{"compound": "amorphous phase of In-Ga-Zn-O with 1:3:6 cation stoichiometry", "system": "O atom (neighbours Zn at 1.87 Å (which has 4 O), Zn at 1.91 Å (4 O), Zn at 1.92 Å (4 O)), quenched sample no. 7, free of defects, convolved with a 1 eV broadening function, energies calibrated on the observed peak of ZnO", "method": "LAK with a full core hole on r2SCAN geometries", "remark": "such values missed their lab check; a learned potential made the glass", "5th peak energy in O K-XANES (of 6 peaks) [eV]": 543.5, "6th peak energy in O K-XANES (of 6 peaks) [eV]": 545.5}